| Formula | Functional | n-type Schottky barrier height [eV] | p-type Schottky barrier height [eV] | measured |
|---|---|---|---|---|
| Ga/Si(001) Schottky junction | r2SCAN with HSE06 band edges | 0.752 | 0.367 | Ga on Si: Schottky barrier for electrons = 0.78 eV (single crystal, (111) face, 298 K, cleaved surface, 1 monolayer Ga coverage) |